DFT results

r²SCAN predicts that a SrBi₂O₆(0001) slab in No. 162 has a specific surface energy of 0.74 J/m^2.
r²SCAN predicts that Ca₂Cu₂Si₃ in No. 63 has an average volume per atom of 17.9 Å3/atom.
r²SCAN gives CaGeN in P4/nmm an average volume per atom of 15.9 Å3/atom.
r²SCAN predicts that an AgSnON(010) slab in No. 26 has a VBM depth below vacuum of 5.71 eV.
r²SCAN gives Ba₃Al₃NbSi₂O₁₄ in No. 150 a Debye average elastic wave velocity (vm) of 3.83 km s⁻¹, a fastest elastic wave speed in any crystal direction of 6.52 km s⁻¹, a minimum sound velocity over all directions of 3.22 km s⁻¹, an acoustic impedance Z (polycrystal) of 28.1 MRayl and a κ_min (Cahill, 300 K) of 1.08 W/m·K.
r²SCAN gives Ti₅VC₅ in No. 12 an average volume per atom of 10.7 Å3/atom.
HSE06 gives rhombohedral Lu₆MoO₁₂ an enthalpy of formation of -3.33 eV per atom.
r2SCAN+rVV10 predicts that the (120) surface of orthorhombic ZnSiN2 in Pna21 has a specific surface energy of 2.46 J/m^2.
r2SCAN+rVV10, with independent particles predicts that PrAsSe in P4/nmm (gap: HSE06) has a thickness needed to block 193 nm light to OD 3 of 44 nm, a refractive index n of the film at 193 nm of 1.65 and a k_film(193 nm) of 2.42.
r²SCAN predicts that an ordered Hg₀.₅Zn₀.₅S(112̄0) slab in No. 160 has a VBM depth below vacuum of 5.88 eV.
r²SCAN predicts that a Ba₂Zn₃In₅(211) slab in No. 72 has an electron work function of 3.47 eV.
r2SCAN+U gives CaAl₂(PO₄)₂F₂ in No. 5 an average volume per atom of 11.0 Å3/atom.
r²SCAN predicts that TaNb₂Au in No. 65 has an average volume per atom of 17.7 Å3/atom.
strained cells' levels (r2SCAN, without spin-orbit coupling) predicts that Cd4BeTe5 in I-4 has a deformation potential constant for holes of 1.7 eV.
r²SCAN gives Mg₆IrBi₂ in No. 189 a bulk modulus B0 of 49 GPa.
r2SCAN+rVV10 predicts that a Sn₂Te₃(110) slab in No. 129 has a specific surface energy of 0.34 J/m^2.